DFT results

crystal; symmetry; method; bulk modulus B_0 [GPa]
Cd₄O₂TeSe; I4̄, tetragonal; DFT (PBEsol); 70